Computed values

1. AsAuNa in P6$_{3}$/mmc, hexagonal: r²SCAN E$_{f}$ -0.36 eV per atom
2. LuNiP in F-43m: PBE E$_{f}$ -0.95 eV per atom
3. C$_{5}$W$_{6}$ in C2/m, monoclinic: PBE E$_{f}$ 0.07 eV per atom
4. AuCoFe in Pmm2, orthorhombic: PBE (remark: doubtful: it includes the strain energy of another functional's geometry) E$_{f}$ 0.18 eV per atom
5. rock-salt lead monoselenide in Fm$\bar{3}$m, cubic, started as R3m: r2SCAN+rVV10 E$_{f}$ -0.68 eV per atom [expt.: formation enthalpy = -23.8 kcal/mol (NaCl type, 298 K)]
6. ordered SnS$_{0.5}$Se$_{1.5}$ in C2, monoclinic: PET-OMat-S (machine-learned potential) (remark: doubtful: it relaxed to a cell whose proportions differ from the given one's by over 8%) E$_{f}$ -0.32 eV per atom
7. CoRu2Ni in Cm: PBEsol E$_{f}$ 0.13 eV per atom
8. L21 CuNi$_{2}$Sn: LDA (remark: doubtful: it includes the strain energy of another functional's geometry) E$_{f}$ -0.14 eV per atom